1. lanthanum zinc silicide (La4Zn3Si5) (#187), substitutional Ag on the Zn site (site 1 of 2), site fraction 1/9: r²SCAN+SOC density of electronic states g(E) within roughly 0.4 eV on either side of the Fermi level 0.436 states/eV per atom
2. TaNi5 intermetallic (#216), substitutional Cu on the Ni site (16-fold site), site fraction 1/20: LDA density of electronic states g(E) within roughly 0.4 eV on either side of the Fermi level 0.789 states/eV per atom